With r2SCAN+D4, we obtain for anti-CdI2-type Ti2O [P-3m1] a magnetization M of 0.00 Bohr magnetons per atom.
Calculations on CrMn4Co10Ga5 [R-3m] with r2SCAN (remark: the magnetic order is undecided) yield a magnetization M of 0.00 Bohr magnetons per atom.
With r2SCAN+rVV10, we obtain for Li2ZrCl6 [P-31m] a magnetization M of 0.00 Bohr magnetons per atom.
With r2SCAN, we obtain for Al2 Ca1 O4 [Cmcm] a magnetization M of 0.00 Bohr magnetons per atom.
With r2SCAN, we obtain for Ba1 Li2 Si1 Te4 [I-42m] a magnetization M of 0.00 Bohr magnetons per atom.
With r2SCAN, we obtain for Al1 Ir1 Pr4 [F-43m] (remark: 4f moments left out) a magnetization M of 0.00 Bohr magnetons per atom.
Calculations on Al6 O11 Sr2 [Pnnm] with r2SCAN yield a magnetization M of 0.00 Bohr magnetons per atom.
With r2SCAN+U, we obtain for C2 Ca1 Ni1 O6 [R-3] (remark: the magnetic order is undecided) a magnetization M of 0.20 Bohr magnetons per atom.
Calculations on B2 Ir3 Sc1 [P6/mmm] with PBEsol yield a magnetization M of 0.00 Bohr magnetons per atom.
Calculations on F8 Hf1 Li2 Pb1 [I-4] with PBE0 yield a magnetization M of 0.00 Bohr magnetons per atom.
With r2SCAN, we obtain for Ag1 Al5 Se8 [P-42m] a magnetization M of 0.00 Bohr magnetons per atom.
Calculations on Au3 O19 Ta7 [P6$_{3}$/m] with r2SCAN+rVV10 yield a magnetization M of 0.00 Bohr magnetons per atom.
With HSE06, we obtain for Ba1 F1 Mn1 P1 [P4/nmm] a magnetization M of 0.00 Bohr magnetons per atom.
Calculations on ZrSe5 [Cmcm] with vdW-DF3-opt2 yield a magnetization M of 0.00 Bohr magnetons per atom.
With PBEsol, we obtain for PbSb2O6-type CaSb$_{2}$O$_{6}$ a magnetization M of 0.00 Bohr magnetons per atom.
Calculations on Cu3 Mn1 [Pm-3m] with r2SCAN yield a magnetization M of 0.00 Bohr magnetons per atom.
With HSEsol, we obtain for spinel ZnSc$_{2}$Se$_{4}$ a magnetization M of 0.00 Bohr magnetons per atom.
With r2SCAN, we obtain for F5 Mg1 V1 [C2/c] (remark: the magnetic order is undecided) a magnetization M of 0.29 Bohr magnetons per atom.
With HSE06, we obtain for Ba2 Ga1 Ge1 P1 [P2$_{1}$/m] a magnetization M of 0.00 Bohr magnetons per atom.
Calculations on Ca4 O5 Sr1 [C2/m] with r2SCAN0 yield a magnetization M of 0.00 Bohr magnetons per atom.
With r2SCAN, we obtain for Ca2 Hf7 O16 [R-3] a magnetization M of 0.00 Bohr magnetons per atom.
Calculations on Pd2 Sn2 Sr1 [P2$_{1}$/m] with r2SCAN yield a magnetization M of 0.00 Bohr magnetons per atom.
Calculations on Mg1 N2 Zn2 [P-3m1] with r2SCAN yield a magnetization M of 0.00 Bohr magnetons per atom.
With r2SCAN, we obtain for C2 In1 Th3 [P6$_{3}$/mmc] a magnetization M of 0.00 Bohr magnetons per atom.
Calculations on Ba6 Ga2 O1 [P2$_{1}$/c] with HSE06 (remark: the magnetic order is undecided) yield a magnetization M of 0.22 Bohr magnetons per atom.
With r2SCAN, we obtain for weberite-type Ba$_{2}$U$_{2}$O$_{7}$ (remark: the magnetic order is undecided) a magnetization M of 0.00 Bohr magnetons per atom.
Calculations on NaFe$_{2}$Mo$_{2}$O$_{8}$(OH)·H$_{2}$O [Cm] with r2SCAN (remark: the magnetic order is undecided) yield a magnetization M of 0.00 Bohr magnetons per atom.
Calculations on FeTi2(PO4)3 [R-3c] with r2SCAN+U (remark: the magnetic order is undecided) yield a magnetization M of 0.28 Bohr magnetons per atom.
Calculations on Cl1 Co1 Cu6 O8 [Fm-3m] with r2SCAN+U yield a magnetization M of 0.00 Bohr magnetons per atom.
With r2SCAN, we obtain for Dy2 O4 Sr1 [Pnma] (remark: 4f moments left out) a magnetization M of 0.00 Bohr magnetons per atom.
With r2SCAN, we obtain for Mn2 O6 Sc1 [P-31m] a magnetization M of 0.56 Bohr magnetons per atom.
Calculations on Mo2 Se1 Te3 [P3m1] with HSE06+D3 yield a magnetization M of 0.00 Bohr magnetons per atom.